First-principles data

Within PET-MAD-S 1.6+D3(BJ) (machine-learned potential), monoclinic C10Br8 (P21/c) is found to have a Voigt–Reuss–Hill shear modulus of 3.79 GPa, an aggregate Young's modulus Y (VRH) of 10.20 GPa and a ν (Hill average) of 0.346. tetragonal Cu4Ti3Co (P4mm) (+5.4% shear strain between [110] and [001]) was studied in EV93, where its calculated band gap E_g equals 0.0 eV. Within HISS, YGa3 (I4/mmm) is found to have a calculated band gap E_g of 0.0 eV. trigonal CuNi2Sc3 (P-3m1) (-0.8% biaxial strain in the (0001) plane) was studied in HSE06, where its volume per atom equals 16 Å³/atom. tetragonal AgCrTi2 (P4/mmm) was studied in AM05, where its electronic DOS in a window of about ±0.2 eV centered on the Fermi energy equals 0.940 states/eV per atom and its average Fermi velocity equals 2.988 10⁵ m/s. Within r2SCAN, rhombohedral In2AgAu2Cu (R3m) is found to have an E_f of -0.1 eV per atom. Within SevenNet-0 (machine-learned potential), tetragonal Pt3Mn (P4/mmm) (+1.6% biaxial strain in the (001) plane) is found to have an E(ε) − E(0) of 5.385 meV atom⁻¹ and a mean in-plane normal stress in the tension-positive convention of 3.599 GPa. trigonal InCdRbCl6 (P312) was studied in r2SCAN (remark: without LO-TO splitting), where its top zone-centre optical mode equals 268 1/cm. orthorhombic Zn4CdO5 (Immm) was studied in LAK, where its calculated min. direct gap equals 1.213 eV. Within PBEsol, tetragonal Fe4NbHf3 (P4/mmm) is found to have a softest optical mode frequency at q = 0 (negative if unstable) of 55.05 1/cm. Within PBEsol, trigonal V7PdGe4 (P-3m1) (on the lattice of PdNi7Ge4) is found to have a calculated band gap E_g of 0.0 eV. Within N12, orthorhombic Mo13Nb3 (Amm2) (-2.4% biaxial strain in the (001) plane) is found to have an electronic DOS in a window of about ±0.4 eV centered on the Fermi energy of 0.575 states/eV per atom. Within r2SCAN, rhombohedral CuLaS3 (R-3c) is found to have an E_f of -1.3 eV per atom. monoclinic Ti3SrBa2O9 (Pm) was studied in PBEsol (remark: doubtful), where its reciprocal of the direction-averaged inverse hole effective mass equals 1.233 m0. Within HSE06+D3, C8H4N2Se2 (P21/c) (at 1.5 GPa) (remark: without LO-TO splitting) is found to have a top zone-centre optical mode of 3235 1/cm. Fe2Pt3Ni2 (I4mm) was studied in PET-OMat-S (machine-learned potential), where its Voigt–Reuss–Hill shear modulus equals 79.33 GPa, its aggregate Young's modulus Y (VRH) equals 187.5 GPa, its second-order elastic constant C11 equals 237.4 GPa, its second-order elastic constant C12 equals 1.42 GPa, its second-order elastic constant C13 equals 63.21 GPa and its second-order elastic constant C33 equals 155.0 GPa.